Simulation summary

Within HSE06-D3(BJ)//r2SCAN+rVV10, the etch step F2(g) → F (on a further Si and a further Si) + F (on the site's own Si), with the surface's Si-Si parted (the first reaction of F2 near the Si-Si dimer bond of (*Ge)(*Si)(*SiH)SiH; Ge in place of one of the site's Si neighbours) on mono-H-terminated Si(100)-(2×1) (one H bonded to each dimer atom) (cell area 1.18 nm²) (remark: not checked against measurements) is found to have an adsorption energy before reaction (negative if bound) of -0.02 eV and a reaction energy referenced to the separated reactants of -5.72 eV.